{"formula": "ordered LaMg0.2Zn0.8", "sg": "P4/mmm, tetragonal", "xc": "r2SCAN", "minimum La–Zn interatomic distance [Å]": 3.19, "minimum La–Mg interatomic distance [Å]": 3.48}
{"formula": "NbW5Mo2", "sg": "I4/mmm, tetragonal", "xc": "r2SCAN", "Mo quadrupolar coupling magnitude [MHz]": 1.10, "highest pure quadrupole resonance frequency of molybdenum [MHz]": 0.327}
{"formula": "NiCu3", "sg": "P2/m, monoclinic", "xc": "r2SCAN", "ε2 at 0.5 eV excluding the intraband (Drude) term": 42, "ε2 at 0.75 eV excluding the intraband (Drude) term": 35, "ε2 at 1 eV excluding the intraband (Drude) term": 33, "ε2 at 1.25 eV excluding the intraband (Drude) term": 27, "ε2 at 1.5 eV excluding the intraband (Drude) term": 23, "ε2 at 2 eV excluding the intraband (Drude) term": 16}
{"formula": "K3Ba3IrO8", "sg": "R-3m, rhombohedral", "xc": "r2SCAN", "O 2p electron count per atom (filled states)": 5.1, "EF-referenced center of mass of the occupied O 2p partial DOS [eV]": -2.01}